We ran PBE0-D3(BJ)//ωB97X-D3(BJ) on the gas-phase protolysis Ni(CH2CHCH2)Cp + HCOOH → Ni(HCOO)Cp + CH3CHCH2 (remark: the same calculation in ωB97M-V missed its lab check on activation energies; spin-contaminated; part of the path wasn't followed, so the barrier may be higher) and found that its 298 K activation enthalpy for the singlet channel measured from the separated-reactant asymptote is 42.2 kJ mol⁻¹.
We ran PBE0-D3(BJ)//ωB97X-D3(BJ) on the gas-phase oxidative addition RhCp(CO) + CH3CH2I → Rh(C2H5)CpI(CO) (remark: the same calculation in ωB97M-V missed its lab check on activation energies; backside and radical paths weren't searched) and found that its 298 K activation enthalpy for the singlet channel measured from the separated-reactant asymptote is -31.6 kJ mol⁻¹.
We ran PW6B95-D3(BJ)//ωB97X-D3(BJ) on the gas-phase ligand exchange Ru(CH3)Cp(CO)2 + AlH3 → RuHCp(CO)2 + AlH2(CH3) (remark: not checked against measurements) and found that its 298 K activation enthalpy for the singlet channel measured from the separated-reactant asymptote is 67.4 kJ mol⁻¹.
When the gas-phase reaction Hf(MeCp)2(CH3)2 + cyclo[OSiH2OSiH2] → Hf(OSiH2OSiH2CH3)(MeCp)2(CH3) (second reactant: a molecular model of a siloxane ring of two Si; surface modeled: silica) is calculated with ωB97M-V//ωB97X-D3(BJ) (remark: not checked against measurements), the 298 K activation enthalpy for the singlet channel measured from the separated-reactant asymptote is 1.0 kJ mol⁻¹.
When the gas-phase reaction NH3 + Si(OCH3)(OSiH3)3 → CH3OH + Si(NH2)(OSiH3)3 (second reactant: a molecular model of a methoxy group; surface modeled: silica) is calculated with ωB97M-V//ωB97X-D3(BJ) (remark: not checked against measurements), the 298 K activation enthalpy for the singlet channel measured from the separated-reactant asymptote is 120.6 kJ mol⁻¹.
We ran ωB97M-V//PBE0-D3(BJ) on the gas-phase reaction Ti(NEt2)(OMe)3 → TiH(OMe)3 + EtN=CHMe (remark: not checked against measurements) and found that its enthalpy of activation at 298 K (one step) is 167.7 kJ mol⁻¹, its GTS − G_reactants at 298 K and 1 bar, single step is 176 kJ mol⁻¹, its GTS − G_reactants at 500 K and 1 bar, single step is 178 kJ mol⁻¹ and its GTS − G_reactants at 700 K and 1 bar, single step is 180 kJ mol⁻¹.
When the gas-phase reaction MgCp2 + NH3 → MgCp(NH2) + CpH is calculated with PBE0-D3(BJ) (remark: not checked against measurements; the saddle lies below the separated products; the barrier from the reactants' complex may be much higher), the ΔH‡ (298 K), one step, relative to separated reactants is 75.5 kJ mol⁻¹ and the ΔS^‡ of the elementary step at 298 K and 1 bar, vs. separated reactants is -126 J/(mol K).
We ran r²SCAN-D4//ωB97X-D3(BJ) on the gas-phase reaction Si(CH3)3(OCH3) + Si(OH)(OSiH3)3 → Si(CH3)3(OSi(OSiH3)3) + CH3OH (second reactant: a molecular model of a lone silanol; surface modeled: silica) (remark: not checked against measurements) and found that its 298 K activation enthalpy for the singlet channel measured from the separated-reactant asymptote is 84.9 kJ mol⁻¹.
When the gas-phase reaction SbH2(tBu) → SbH + isobutane is calculated with ωB97M(2)//PBE0-D3(BJ) (remark: not checked against measurements; the products need a change of spin), the enthalpy of activation at 298 K (one step) is 178.8 kJ mol⁻¹.
We ran PBE0-D3(BJ) on the gas-phase reaction SeEt2 + H2O → SeEt(OH) + C2H6 (remark: not checked against measurements; the barrier from the reactants' complex may be much higher) and found that its ΔH‡ (298 K), one step, relative to separated reactants is 338.7 kJ mol⁻¹ and its ΔS^‡ of the elementary step at 298 K and 1 bar, vs. separated reactants is -137 J/(mol K).
When the gas-phase reaction Al(CH2CHCH2)Cl2 → AlHCl2 + CH2CCH2 is calculated with ωB97M(2)//PBE0-D3(BJ) (remark: the same calculation in ωB97M-V missed its lab check on main-group barriers; a bond opens before this saddle, over an unknown barrier), the activation enthalpy at 298 K (one step) is 195.1 kJ mol⁻¹.
When the gas-phase reaction SiMe3(NHEt) → SiHMe3 + HN=CHMe is calculated with PBE0-D3(BJ) (remark: not checked against measurements), the enthalpy of activation at 298 K (one step) is 317.6 kJ mol⁻¹ and the entropy of activation at 298 K and 1 bar (one step) is -18 J/(mol K).
When the gas-phase reaction VOCl3 + NH3 → VOCl2(NH2) + HCl is calculated with ωB97M-V//PBE0-D3(BJ) (remark: not checked against measurements; the barrier from the reactants' complex may be much higher), the ΔH‡ (298 K), one step, relative to separated reactants is 77.5 kJ mol⁻¹, the activation Gibbs energy ΔG‡ at 298 K and 1 bar for a single step, with separated reactants as the zero of energy is 118 kJ mol⁻¹, the activation Gibbs energy ΔG‡ at 500 K and 1 bar for a single step, with separated reactants as the zero of energy is 147 kJ mol⁻¹ and the activation Gibbs energy ΔG‡ at 700 K and 1 bar for a single step, with separated reactants as the zero of energy is 175 kJ mol⁻¹.
We ran PBE0-D3(BJ) on the gas-phase reaction SiMe(NMe2)3 + H2O → Si(NMe2)3(OH) + CH4 (remark: not checked against measurements; the barrier from the reactants' complex may be much higher) and found that its ΔH‡ (298 K), one step, relative to separated reactants is 189.7 kJ mol⁻¹ and its ΔS^‡ of the elementary step at 298 K and 1 bar, vs. separated reactants is -178 J/(mol K).
When the gas-phase reaction Ru(C6H6) + Si(OH)(NH2)3 → RuH(OSi(NH2)3)(C6H6) (second reactant: a molecular model of a silanol on nitride; surface modeled: silicon nitride) is calculated with PBE0-D3(BJ)//ωB97X-D3(BJ) (ωB97X-V for some structures) (remark: not checked against measurements; another of the model's groups binds in the highest saddle, which may lie too low), the TS enthalpy relative to isolated reactants (triplet surface, T = 298 K) is -3.0 kJ mol⁻¹.
When the gas-phase oxygen transfer Ru(tmm)(CO)2 + N2O → RuO(tmm)(CO)2 + N2 (tmm: trimethylenemethane) is calculated with r²SCAN-D4//ωB97X-D3(BJ) (remark: the same calculation in ωB97M-V missed its lab check on activation energies), the 298 K activation enthalpy for the singlet channel measured from the separated-reactant asymptote is 103.6 kJ mol⁻¹.
We ran ωB97M-V//ωB97X-D3(BJ) on the gas-phase conversion of SiH2Cl2 to SiHCl2OCHO via protonolysis by HCOOH with release of H2 (remark: this method missed its lab check on activation energies) and found that its 298 K activation enthalpy for the singlet channel measured from the separated-reactant asymptote is 89.6 kJ mol⁻¹.
When the gas-phase reaction WCl6 + SiH4 → WHCl5 + SiH3Cl is calculated with PBE0-D3(BJ)//ωB97M-V (remark: not checked against measurements), the ΔH‡ (298 K), one step, relative to separated reactants is 91.4 kJ mol⁻¹.
We ran CCSD(T)//PBE0-D3(BJ) on the gas-phase reaction Si(NHEt)(OMe)3 → Si(NH2)(OMe)3 + C2H4 (remark: not checked against measurements) and found that its enthalpy of activation at 298 K (one step) is 298.1 kJ mol⁻¹.
We ran PBE0-D3(BJ) on the gas-phase reaction AlH3(NMe3) + HF → AlH2F(NMe3) + H2 (remark: not checked against measurements; the reactants first form a complex; the barrier from the reactants' complex may be much higher) and found that its ΔH‡ (298 K), one step, relative to separated reactants is -9.6 kJ mol⁻¹ and its ΔS^‡ of the elementary step at 298 K and 1 bar, vs. separated reactants is -135 J/(mol K).
When the gas-phase reaction Rh(EtCp)(CO)2 + NH3 → Rh(NH2)(CO)2 + EtCpH is calculated with r²SCAN-D4//PBE0-D3(BJ) (remark: not checked against measurements; the saddle lies below the separated products; the barrier from the reactants' complex may be much higher), the ΔH‡ (298 K), one step, relative to separated reactants is 105.3 kJ mol⁻¹.
When the gas-phase insertion Pt(MeCp)(CH3)3 + SiCl2 → Pt(SiCl2CH3)(MeCp)(CH3)2 is calculated with ωB97M-V//ωB97X-D3(BJ) (remark: this method missed its lab check on activation energies), the 298 K activation enthalpy for the singlet channel measured from the separated-reactant asymptote is 103.5 kJ mol⁻¹.
When the gas-phase reaction TiCl4 + SiH4 → TiHCl3 + SiH3Cl is calculated with ωB97M(2)//PBE0-D3(BJ) (remark: not checked against measurements), the ΔH‡ (298 K), one step, relative to separated reactants is 129.2 kJ mol⁻¹.
When the gas-phase reaction HCOOH → CO2 + H2 is calculated with ωB97M-V//PBE0-D3(BJ) (remark: this method missed its lab check on main-group barriers), the activation enthalpy at 298 K (one step) is 286.3 kJ mol⁻¹.